Computed values

According to SevenNet-l3i5 (machine-learned potential), the (010) surface of SnSiO4 (Cmmm) (16.1 Å film) has a surface energy of 1.2 J/m2.